Calculated properties

With PET-MAD, by classical dynamics, we obtain for BiF$_6$RbSr (space group #8) (element: F, temperature: 800, vacancies: 0) a log₁₀ of the fluorine tracer diffusion coefficient D* (or its upper limit) in the pristine crystal at 800 K, from MD with a universal interatomic potential of -5.53 cm²/s, a base-10 logarithm of the fluorine ionic conductivity (or its upper limit) in the pristine crystal at 800 K from molecular dynamics with a universal interatomic potential of -0.48 S/cm and a F diffusion activation energy E$_a$ (defect-free crystal, universal MLIP MD) of 0.53 eV.